DFT results

r²SCAN+rVV10 predicts that W_5/TiN(100) (clean surface) (most stable 3D or vertical isomer) (remark: the program warned about an electronic state) has a r_min(W-W) within the cluster of 2.53 Å, a closest contact with a surface N atom of 2.00 Å, a cluster charge by Bader (QTAIM) partitioning of 0.36 e, a cluster-projected net spin moment, Hirshfeld scheme of 0.0 μB and a cluster adhesion energy referenced to the unrelaxed gas-phase cluster in its supported shape (positive means bound) of 11.66 eV.
scalar-relativistic r²SCAN gives a free pair of neutral rubidium and lanthanum atoms (lowest electronic state found, positive when La carries the partial positive charge) a μ at 1.4 Å separation of 0.09 D, a μ at 1.5 Å separation of -0.38 D, a μ at 1.6 Å separation of 0.23 D, a μ at 1.8 Å separation of -0.20 D, a μ at 2 Å separation of -1.04 D and a μ at 2.2 Å separation of -2.31 D.
LAK on r²SCAN geometries predicts that an O atom (bonded to 1 In and 3 Zn; 3.59 Å from the defect) at an O vacancy (charge 0; the missing O was bonded to 3 In and 2 Zn; nearest metals In at 1.5 Å, Zn at 2.2 Å, Zn at 2.3 Å, In at 2.6 Å and In at 2.6 Å) in amorphous In-Zn mixed oxide with a molar In-to-Zn ratio of 1:5 (remark: such values missed their lab check; a learned potential made the glass) has a ¹⁷O quadrupole coupling constant (C_Q) of -2.67 MHz.
transition-state theory on r²SCAN+rVV10 gives the reaction N-SiHCl2* + NH3 → N-SiHCl(NH2)* + HCl (co-reactant's ligand exchange; following N-H* + SiHCl3 → N-SiHCl2* + HCl; the grafted Si is bonded to one NH of the surface) on β-Si₃N₄(0001) with mixed NH₂ (6.0 per nm²) and NH (6.0 per nm²) termination (1.50 nm² supercell) (remark: this method missed its lab check on barriers; the products lie above the transition state) a lg(r/s⁻¹) per free surface site, gas → TS, 1 Torr, 100 °C of 2.4, a lg(r/s⁻¹) per free surface site, gas → TS, 1 Torr, 200 °C of 2.3, a lg(r/s⁻¹) per free surface site, gas → TS, 1 Torr, 300 °C of 2.3, a lg(r/s⁻¹) per free surface site, gas → TS, 1 Torr, 400 °C of 2.3, a common logarithm of the rate constant in s⁻¹ for the adsorbed reactant to cross the barrier at 100 °C of 10.1 and a common logarithm of the rate constant in s⁻¹ for the adsorbed reactant to cross the barrier at 200 °C of 10.9.
ωB97X-D3(BJ) gives gaseous TaF4(OiPr)⁻ (doublet, anion of: tetrafluoro(isopropoxo)tantalum) a minimum Ta–F distance between central atom and ligand of 1.940 Å, a longest center-to-ligand Ta–F distance of 1.964 Å, a R_Ta–O of 1.951 Å, a smallest angle between two Ta–F bonds at the same Ta atom of 85 degrees, a max. bond angle F-Ta-F of 157 degrees and a smallest fluorine–tantalum–oxygen angle of 87 degrees.
r²SCAN+rVV10 predicts that a surface O atom (bonded to H and 2 Al; donating an H bond to Cl; 2.4 Å below the adsorbate-free surface's top heavy atom) beside reacted SiMe3Cl (split into C3H9Si (on O) and Cl (with no bond to the surface)) on amorphous Al2O3 with 7.2 OH per nm² (coverage 0.90 per nm²) (remark: one small patch, and a learned potential made the glass; the surface is metastable, as it has a lower form; other products may be lower) has a bond length d(O-H) of 0.99 Å, a shortest O–Al bond length of 1.78 Å, a max. O-Al bond distance of 1.80 Å and a H···acceptor distance of the hydrogen bond donated to Cl of 2.04 Å.
r²SCAN+rVV10 on rescaled rev-vdW-DF2 geometries gives substitutional I at a top-layer Si site of the Si-terminated C54-TiSi₂(111) surface (I relaxes to an off-site position, axes chosen so that a < b < c) (remark: the same calculation in rev-vdW-DF2 missed its lab check on pure metals; the clean surface is partly reconstructed) an energy to replace one silicon atom with iodine, referred to gaseous HI less half a molecule of H₂ and to solid silicon of -1.62 eV and an energy of the impurity at this site relative to the same kind of site 4.4 Å deep (negative means more stable here) of -4.41 eV.
HSE06 on r²SCAN geometries predicts that a Zn atom (bonded to 5 O at 1.93 to 2.21 Å) in amorphous multicomponent oxide with In, Ga and Zn cations in a mole ratio of 2:2:1 (pristine, quenched model 4) (remark: such values missed their lab check; a learned potential made the glass) has a ⁶⁷Zn quadrupole coupling constant (C_Q) of -19.6 MHz.